Relaxed structures from a DFT study of Ni on Ga's site at the perfect basal screw dislocation in GaN (P63mc)

They can include metastable forms and reference structures, such as a clean host or a free molecule. Learned potentials proposed many of the starting structures, and made any amorphous part.

The defect in the dipole's cell (Ga287N288Ni, charge -2, net moment 1.5 μB), relaxed in r2SCAN:
576
Lattice="16.6421 -15.5336 1.5917 16.5744 15.5336 -1.592 0 0 12.7345" pbc="T T T"
N 23.265 7.437 -0.688
Ga 10.364 8.083 -0.624
N 12.206 7.45 -0.472
Ga 21.435 8.083 -0.515
N 21.434 10.041 -0.495
Ga 12.207 10.672 -0.487
N 21.424 4.874 -0.398
Ga 12.219 5.5 -0.413
N 17.735 7.459 -0.405
Ga 15.897 8.092 -0.397
N 15.897 10.043 -0.402
Ga 17.738 10.68 -0.397
N 15.902 4.866 -0.308
Ga 17.741 5.508 -0.318
N 17.732 12.631 -0.325
Ga 15.893 13.268 -0.301
N 12.205 2.262 -0.179
Ga 21.381 2.919 -0.205
N 17.72 2.276 -0.125
Ga 15.893 2.916 -0.139
N 15.928 -0.317 0.142
Ga 17.759 0.33 0.121
N 21.422 -0.341 0.225
Ga 12.24 0.316 0.183
N 3.859 2.273 0.205
Ga 29.729 2.913 0.172
N 17.77 -2.903 0.329
Ga 15.932 -2.267 0.302
Ga 23.226 0.353 0.31
N 25.988 2.253 0.313
N 12.247 -2.92 0.39
Ga 21.456 -2.276 0.43
N 10.43 -0.328 0.378
Ga 10.412 -2.273 0.532
N 23.296 -2.897 0.64
Ga 7.611 2.9 0.562
N 7.613 4.851 0.613
Ga 26.046 5.478 0.605
N 10.406 -5.502 0.65
Ga 23.309 -4.847 0.661
N 27.011 -5.5 0.942
Ga 6.701 -4.858 0.935
Ga 24.199 8.072 0.877
N 6.69 -2.899 0.962
Ga 24.194 2.899 1.035
N 24.219 4.849 0.981
Ga 9.444 5.489 0.967
N 9.431 7.442 0.954
Ga 27.014 -2.261 1.06
N 20.497 7.461 1.094
Ga 13.133 8.088 1.127
N 13.136 10.036 1.11
Ga 20.505 10.675 1.112
N 28.85 -2.916 1.201
Ga 4.855 -2.275 1.172
N 27.03 -0.32 1.213
N 9.394 2.246 1.247
N 13.146 4.86 1.203
Ga 20.504 5.509 1.191
N 14.973 7.455 1.196
Ga 18.661 8.093 1.18
N 18.662 10.045 1.186
Ga 14.973 10.677 1.192
Ga 6.646 0.347 1.313
N 18.659 4.874 1.281
Ga 14.982 5.503 1.27
N 14.972 12.626 1.276
Ga 18.658 13.266 1.275
N 4.837 -0.323 1.387
N 32.534 -0.317 1.449
Ga 28.839 0.321 1.404
N 20.437 2.27 1.428
Ga 13.135 2.912 1.404
Ga 1.146 0.328 1.476
N 14.967 2.271 1.469
Ga 18.633 2.922 1.454
N 14.997 -13.261 1.713
Ga 18.679 -12.613 1.746
N 18.674 -0.319 1.744
Ga 15.001 0.322 1.717
N 13.176 -0.324 1.791
Ga 20.501 0.337 1.765
N 28.808 2.265 1.758
Ga 4.796 2.924 1.837
N 18.699 -10.662 1.908
Ga 15.012 -10.032 1.911
N 15.01 -2.909 1.91
Ga 18.691 -2.266 1.916
Ga 26.974 2.908 1.91
N 13.181 -10.673 1.972
Ga 20.536 -10.022 1.998
N 15.011 -8.08 1.989
Ga 18.696 -7.439 2.008
N 18.697 -5.49 2.002
Ga 15.01 -4.859 1.993
N 20.526 -2.908 2.024
Ga 13.171 -2.273 1.956
N 24.287 -0.317 2.046
Ga 9.445 0.316 1.961
N 6.59 2.239 2.024
N 20.535 -8.073 2.097
Ga 13.167 -7.45 2.053
N 13.174 -5.5 2.072
Ga 20.539 -4.855 2.078
N 9.465 -8.096 2.225
N 9.464 -2.911 2.165
Ga 24.244 -2.252 2.243
N 26.997 4.852 2.162
Ga 6.664 5.488 2.195
Ga 24.236 -7.449 2.305
N 24.242 -5.495 2.275
Ga 9.471 -4.864 2.254
N 7.635 -5.499 2.506
Ga 26.079 -4.855 2.521
Ga 7.64 -2.262 2.542
N 23.267 7.439 2.496
N 26.07 -2.908 2.613
N 10.389 4.85 2.6
Ga 23.273 5.48 2.582
Ga 10.364 8.084 2.56
N 12.206 7.45 2.712
Ga 21.433 8.086 2.668
N 21.435 10.042 2.688
Ga 12.208 10.671 2.697
N 3.92 -2.904 2.764
Ga 29.774 -2.268 2.818
N 7.687 -0.317 2.753
Ga 26.045 0.326 2.815
N 23.191 2.24 2.803
Ga 10.377 2.905 2.837
N 21.428 4.874 2.784
Ga 12.219 5.5 2.77
N 17.735 7.46 2.78
Ga 15.897 8.092 2.787
N 15.898 10.042 2.782
Ga 17.738 10.68 2.787
N 15.902 4.867 2.876
Ga 17.741 5.509 2.867
N 17.733 12.631 2.859
Ga 15.894 13.267 2.882
N 2.077 -0.316 3.042
N 29.782 -0.321 2.98
Ga 3.902 0.337 3.028
N 12.205 2.262 3.006
Ga 15.888 2.916 3.05
Ga 21.401 2.92 2.961
Ga 31.605 0.324 3.058
N 17.713 2.276 3.069
N 17.756 -13.259 3.315
Ga 15.923 -12.618 3.318
N 15.924 -0.318 3.329
Ga 17.754 0.33 3.31
N 21.44 -0.322 3.405
Ga 12.24 0.316 3.368
N 3.861 2.273 3.388
Ga 29.741 2.914 3.357
N 15.94 -10.668 3.49
Ga 17.774 -10.025 3.505
N 17.768 -2.903 3.516
Ga 15.93 -2.267 3.487
Ga 23.25 0.355 3.487
N 26.003 2.253 3.508
N 21.464 -10.658 3.591
Ga 12.25 -10.036 3.587
N 17.773 -8.075 3.593
Ga 15.932 -7.442 3.581
N 15.935 -5.492 3.587
Ga 17.774 -4.852 3.585
N 12.247 -2.919 3.574
Ga 21.462 -2.268 3.613
N 10.43 -0.327 3.562
N 12.242 -8.083 3.653
Ga 21.467 -7.442 3.704
N 21.47 -5.491 3.686
Ga 12.244 -4.868 3.669
Ga 10.412 -2.272 3.715
Ga 7.611 2.9 3.745
Ga 10.397 -7.457 3.802
N 10.406 -5.502 3.833
Ga 23.309 -4.846 3.845
N 23.297 -2.896 3.825
N 7.613 4.852 3.797
Ga 26.051 5.486 3.798
N 23.303 -8.092 3.875
N 27.012 -5.5 4.126
Ga 6.702 -4.855 4.119
N 6.69 -2.898 4.145
N 9.431 7.442 4.138
Ga 24.202 8.078 4.065
Ga 27.017 -2.263 4.245
N 24.225 4.855 4.167
Ga 9.443 5.489 4.151
Ga 24.219 2.902 4.25
N 20.499 7.46 4.276
Ga 13.133 8.088 4.311
N 13.136 10.036 4.294
Ga 20.505 10.676 4.296
N 28.852 -2.917 4.385
Ga 4.854 -2.274 4.356
N 27.036 -0.322 4.394
N 9.393 2.246 4.431
N 13.146 4.86 4.387
Ga 20.505 5.509 4.378
N 14.973 7.455 4.38
Ga 18.662 8.094 4.364
N 18.662 10.045 4.37
Ga 14.974 10.677 4.375
Ga 6.645 0.347 4.496
N 18.663 4.873 4.464
Ga 14.982 5.504 4.454
N 14.974 12.625 4.459
Ga 18.658 13.267 4.459
N 4.837 -0.322 4.571
N 32.537 -0.317 4.632
Ga 28.846 0.321 4.587
N 20.467 2.276 4.599
Ga 13.134 2.912 4.589
Ga 18.648 2.922 4.634
Ga 1.149 0.328 4.659
N 14.966 2.272 4.657
N 15.003 -13.261 4.895
Ga 18.681 -12.612 4.928
N 18.685 -0.314 4.926
Ga 15 0.323 4.903
N 28.822 2.265 4.939
N 13.175 -0.323 4.976
Ga 20.514 0.342 4.951
Ga 4.795 2.924 5.02
N 18.7 -10.661 5.09
Ga 15.015 -10.03 5.095
N 15.01 -2.908 5.095
Ga 13.171 -2.273 5.14
Ga 18.695 -2.262 5.099
Ga 9.445 0.316 5.145
Ga 26.99 2.91 5.1
N 13.184 -10.672 5.155
Ga 20.536 -10.021 5.181
N 15.011 -8.079 5.172
Ga 13.168 -7.447 5.237
Ga 18.697 -7.437 5.192
N 18.699 -5.487 5.186
Ga 15.01 -4.857 5.177
N 20.531 -2.9 5.207
N 24.291 -0.309 5.223
N 6.589 2.24 5.207
N 20.535 -8.072 5.281
N 13.174 -5.498 5.256
Ga 20.541 -4.85 5.262
N 9.464 -2.91 5.348
N 27.004 4.855 5.346
N 9.466 -8.091 5.409
Ga 9.472 -4.862 5.438
Ga 24.247 -2.248 5.427
Ga 6.664 5.488 5.378
Ga 24.236 -7.448 5.489
N 24.242 -5.495 5.459
N 7.635 -5.497 5.689
Ga 26.079 -4.854 5.705
Ga 7.64 -2.261 5.726
N 23.268 7.443 5.678
Ga 10.364 8.084 5.744
N 26.071 -2.908 5.795
N 10.389 4.85 5.784
Ga 23.278 5.483 5.776
N 3.92 -2.904 5.948
N 7.687 -0.316 5.936
N 12.206 7.45 5.895
Ga 21.434 8.087 5.853
N 21.435 10.043 5.871
Ga 12.208 10.671 5.88
Ga 29.776 -2.269 6.002
Ga 26.055 0.332 5.997
N 23.212 2.252 5.969
Ga 10.376 2.905 6.021
N 21.431 4.878 5.967
Ga 12.219 5.5 5.954
N 17.735 7.459 5.962
Ga 15.897 8.092 5.971
N 15.898 10.042 5.966
Ga 17.738 10.68 5.971
N 17.733 12.631 6.043
Ga 21.417 2.924 6.148
N 15.904 4.866 6.059
Ga 17.743 5.508 6.05
Ga 15.893 13.267 6.067
N 2.076 -0.316 6.227
N 29.788 -0.323 6.161
Ga 3.902 0.337 6.212
Ga 31.61 0.324 6.241
N 12.204 2.262 6.19
N 17.725 2.278 6.249
Ga 15.895 2.916 6.232
N 17.761 -13.259 6.497
Ga 15.93 -12.617 6.5
N 15.931 -0.316 6.512
Ga 17.762 0.332 6.494
Ga 29.758 2.916 6.536
N 21.451 -0.314 6.588
Ga 12.239 0.316 6.552
N 3.86 2.273 6.572
N 15.943 -10.666 6.672
Ga 17.776 -10.024 6.688
N 17.771 -2.9 6.7
Ga 15.933 -2.265 6.671
N 10.43 -0.327 6.746
Ga 23.264 0.365 6.677
N 26.014 2.253 6.675
N 21.464 -10.658 6.774
Ga 12.255 -10.032 6.773
N 12.244 -8.08 6.836
N 17.774 -8.074 6.776
Ga 15.934 -7.44 6.764
N 15.937 -5.49 6.77
Ga 17.776 -4.85 6.769
N 12.247 -2.919 6.758
Ga 21.467 -2.261 6.798
Ga 21.467 -7.439 6.888
N 21.471 -5.488 6.87
Ga 12.244 -4.867 6.854
Ga 10.412 -2.272 6.899
Ga 7.61 2.9 6.929
Ga 10.399 -7.454 6.989
N 10.406 -5.5 7.016
Ga 23.311 -4.843 7.029
N 23.301 -2.892 7.008
N 7.613 4.852 6.98
Ga 26.053 5.486 6.985
N 23.302 -8.091 7.059
N 27.012 -5.5 7.309
Ga 6.701 -4.854 7.303
N 6.69 -2.897 7.329
N 24.23 4.856 7.348
Ga 9.443 5.489 7.335
N 9.431 7.442 7.321
Ga 24.202 8.078 7.251
Ga 27.019 -2.263 7.428
Ga 4.854 -2.274 7.54
Ga 24.227 2.899 7.467
N 20.498 7.462 7.458
Ga 13.133 8.088 7.494
Ga 18.662 8.094 7.547
N 13.136 10.036 7.478
Ga 20.505 10.676 7.48
N 28.854 -2.918 7.568
N 27.045 -0.327 7.571
N 9.393 2.246 7.615
N 13.147 4.86 7.57
N 18.664 4.875 7.647
Ga 14.982 5.503 7.637
Ga 20.508 5.51 7.564
N 14.973 7.454 7.563
N 18.662 10.046 7.553
Ga 14.973 10.677 7.559
N 14.972 12.626 7.643
Ga 18.657 13.267 7.643
Ga 6.645 0.347 7.68
N 4.836 -0.322 7.755
N 32.535 -0.317 7.818
Ga 1.147 0.328 7.845
Ga 28.852 0.322 7.768
N 14.968 2.272 7.837
N 20.478 2.284 7.782
Ga 13.135 2.912 7.771
Ga 18.659 2.924 7.817
N 15.016 -13.262 8.076
Ga 18.68 -12.612 8.113
N 18.694 -0.311 8.11
Ga 15.002 0.323 8.085
Ga 20.526 0.353 8.138
N 28.848 2.264 8.108
N 13.177 -0.323 8.158
Ga 4.795 2.924 8.204
N 13.19 -10.669 8.337
N 18.699 -10.661 8.274
Ga 15.019 -10.028 8.278
N 15.01 -2.907 8.278
Ga 13.171 -2.272 8.323
Ga 18.699 -2.259 8.283
Ga 9.444 0.316 8.329
Ga 27.016 2.907 8.263
Ga 20.536 -10.021 8.365
N 15.014 -8.077 8.355
Ga 13.17 -7.446 8.422
Ga 18.697 -7.436 8.375
N 13.175 -5.497 8.439
N 18.701 -5.486 8.369
Ga 15.011 -4.857 8.361
Ga 20.543 -4.847 8.446
N 20.535 -2.896 8.391
N 24.299 -0.307 8.405
N 6.589 2.24 8.391
N 20.535 -8.073 8.464
N 9.464 -2.909 8.532
N 27.011 4.857 8.525
N 9.467 -8.088 8.592
N 24.242 -5.495 8.642
Ga 9.472 -4.862 8.623
Ga 24.249 -2.239 8.613
Ga 6.664 5.488 8.562
Ga 24.236 -7.447 8.672
N 7.635 -5.495 8.872
Ga 26.079 -4.852 8.888
Ga 7.64 -2.261 8.911
N 23.266 7.445 8.857
Ga 10.364 8.084 8.927
N 26.072 -2.907 8.979
N 10.389 4.85 8.967
Ga 23.287 5.471 8.97
Ga 21.435 8.085 9.036
N 3.92 -2.904 9.131
N 7.686 -0.317 9.12
N 23.231 2.263 9.125
Ga 12.219 5.5 9.138
N 12.206 7.45 9.079
N 17.735 7.46 9.146
N 15.897 10.043 9.15
N 21.434 10.043 9.055
Ga 12.207 10.672 9.064
Ga 29.773 -2.268 9.187
Ga 26.069 0.346 9.167
Ga 10.377 2.905 9.204
N 15.904 4.867 9.242
N 21.428 4.884 9.151
Ga 17.743 5.508 9.233
Ga 15.897 8.092 9.155
Ga 17.737 10.68 9.154
N 17.732 12.631 9.227
Ga 21.453 2.932 9.336
Ga 15.893 13.267 9.251
N 2.076 -0.316 9.411
N 29.781 -0.322 9.351
Ga 3.901 0.337 9.396
Ga 31.603 0.324 9.428
N 12.204 2.262 9.372
N 17.722 2.277 9.426
Ga 15.895 2.916 9.413
N 17.759 -13.259 9.683
Ga 15.927 -12.618 9.689
N 15.93 -0.316 9.694
Ga 12.24 0.316 9.735
Ga 17.762 0.332 9.674
Ga 29.741 2.91 9.728
N 21.468 -0.304 9.773
N 26.058 2.238 9.79
N 3.859 2.273 9.756
N 15.942 -10.668 9.858
Ga 17.775 -10.025 9.872
Ga 15.933 -7.441 9.949
N 12.247 -2.919 9.941
N 17.771 -2.901 9.88
Ga 15.933 -2.266 9.854
N 10.43 -0.327 9.929
Ga 23.283 0.417 9.853
N 21.464 -10.658 9.958
Ga 12.255 -10.032 9.956
N 12.247 -8.08 10.019
N 17.774 -8.075 9.959
N 15.937 -5.491 9.954
Ga 12.244 -4.868 10.037
Ga 17.775 -4.85 9.952
Ga 21.474 -2.252 9.981
Ga 21.467 -7.441 10.07
N 21.472 -5.491 10.051
Ga 10.412 -2.272 10.083
Ga 7.61 2.9 10.113
N 23.303 -8.092 10.242
Ga 10.4 -7.457 10.173
N 10.407 -5.5 10.2
Ga 23.311 -4.843 10.212
N 23.303 -2.894 10.191
N 7.613 4.851 10.164
Ga 26.027 5.47 10.162
Ga 24.202 8.068 10.431
N 27.011 -5.5 10.493
Ga 6.701 -4.857 10.488
N 6.69 -2.898 10.513
N 24.226 4.859 10.523
Ga 9.443 5.489 10.518
N 9.431 7.442 10.505
Ga 27.013 -2.261 10.612
N 20.497 7.461 10.643
Ga 4.854 -2.275 10.724
Ni 24.277 2.833 10.694
Ga 20.506 5.507 10.744
N 14.973 7.455 10.746
Ga 13.133 8.088 10.678
Ga 18.663 8.093 10.731
N 13.135 10.036 10.662
N 18.661 10.045 10.737
Ga 14.972 10.677 10.743
Ga 20.505 10.675 10.664
N 28.85 -2.917 10.753
N 27.03 -0.325 10.768
N 9.393 2.246 10.798
N 13.147 4.86 10.753
N 18.661 4.874 10.831
Ga 14.982 5.503 10.82
N 14.971 12.626 10.827
Ga 18.658 13.266 10.826
N 4.837 -0.322 10.939
Ga 6.645 0.347 10.864
N 32.534 -0.317 11.002
Ga 1.146 0.328 11.028
Ga 28.835 0.324 10.956
N 14.967 2.271 11.019
N 20.467 2.278 10.954
Ga 13.135 2.912 10.954
Ga 18.653 2.922 10.994
N 15.006 -13.262 11.266
Ga 18.679 -12.613 11.298
N 13.176 -0.324 11.341
N 18.688 -0.314 11.29
Ga 15.001 0.323 11.267
Ga 20.52 0.345 11.312
N 28.804 2.266 11.307
Ga 4.795 2.924 11.388
Ga 26.946 2.903 11.423
N 13.186 -10.674 11.524
N 18.699 -10.662 11.459
Ga 15.015 -10.031 11.463
Ga 20.536 -10.022 11.549
N 15.012 -8.08 11.539
Ga 15.01 -4.858 11.544
N 15.01 -2.908 11.46
Ga 13.171 -2.273 11.507
Ga 18.698 -2.262 11.464
Ga 9.445 0.316 11.512
N 20.535 -8.073 11.647
Ga 13.169 -7.449 11.606
Ga 18.696 -7.438 11.559
N 13.174 -5.498 11.624
N 18.699 -5.489 11.552
Ga 20.541 -4.852 11.625
N 20.532 -2.905 11.565
N 24.286 -0.309 11.604
N 6.589 2.239 11.575
N 9.464 -2.911 11.716
N 26.999 4.846 11.71
Ga 6.664 5.488 11.745
N 9.47 -8.091 11.775
N 24.241 -5.496 11.825
Ga 9.471 -4.865 11.806
Ga 24.244 -2.245 11.795
Ga 24.236 -7.448 11.856
N 7.635 -5.5 12.057
Ga 26.078 -4.854 12.072
Ga 7.64 -2.262 12.094
Ga 23.283 5.457 12.105
N 26.069 -2.908 12.164
N 10.389 4.85 12.151
N 3.92 -2.904 12.315
N 7.687 -0.317 12.304
Ga 29.773 -2.267 12.369
Ga 26.036 0.329 12.364
N 23.115 2.197 12.412
Ga 10.377 2.905 12.387
N 29.779 -0.32 12.533
N 2.076 -0.316 12.594
Ga 3.901 0.337 12.579
Ga 31.602 0.325 12.61
N 17.757 -13.259 12.868
Ga 15.923 -12.618 12.873
N 15.94 -10.668 13.042
N 21.464 -10.658 13.142
Ga 12.246 -10.04 13.137
Ga 17.774 -10.025 13.056
N 17.773 -8.076 13.143
Ga 15.932 -7.442 13.132
N 15.936 -5.492 13.137
Ga 17.775 -4.853 13.135
N 12.243 -8.086 13.204
N 21.469 -5.491 13.236
Ga 12.244 -4.868 13.221
Ga 21.466 -7.442 13.254
N 23.302 -8.092 13.426
Ga 10.397 -7.459 13.352
